First-principles data

rev-vdW-DF2 predicts that the NiSi(010) slab with one Rh atom substituted at the Si site 1.6 Å below its Ni/Si-terminated surface (indexed with b < a < c) (remark: a host atom moved far off its site) has a Rh z-coordinate relative to the top atoms of the clean slab (positive towards vacuum) of -1.30 Å, a distance of Rh from the ideal lattice position of 0.72 Å, a nearest-neighbor Rh–Si distance of 2.27 Å, a nearest-neighbor Rh–Ni distance of 2.46 Å, a Bader net atomic charge Q(Rh) of -0.71 e and a largest atomic displacement in the host lattice of 1.47 Å.